| compound | case | theory | remark | E_seg at the most stable segregation site, relative to a substitutional site in bulk RuAl (negative if bound) [eV] |
|---|---|---|---|---|
| Cu→Ru substitution (Cu in place of Ru) at the Σ3 (111)[11̄0] symmetric tilt GB in CsCl-structure RuAl | area per solute atom of 0.62 nm² | r2SCAN meta-GGA | not checked against measurements | 0.17 |